{"compound": "bare Mo(110) vs. amorphous Si3N4 (4.3 nm⁻² NH2, 4.3 nm⁻² NH)", "system": "initial uptake of bis(acetylacetonato)dioxomolybdenum after the inhibitor aniline (100 Pa; a layer with a one-molecule gap in each cell wherever it stays), at 10 Pa precursor", "method": "transition-state theory on rev-vdW-DF2//r2SCAN+rVV10 (no better than guessing on published processes)", "remark": "this method missed its lab check on sticking probabilities; first steps on ideal surfaces, not a film's selectivity; one patch of a glass that a learned potential made; the slab has a lower form; this approach missed its lab check on selectivity; uptake on Mo(110) may be too high; uptake on Si3N4 may be too low", "log10 of the uptake rate on Mo(110) over that on Si3N4 (150 °C)": 3.0, "log10 of the uptake rate on Mo(110) over that on Si3N4 (250 °C)": 3.8, "log10 of the uptake rate on Mo(110) over that on Si3N4 (350 °C)": 4.2}